With PBEsol, we obtain for Sc3In3ZrSe8 in R-3m a ΔH$_f$ of -1.2 eV/atom. With r2SCAN+D3(BJ), we obtain for MgIn2Se2S2 in P1 a hole effective mass (harmonic mean over directions) of 0.514 m_e.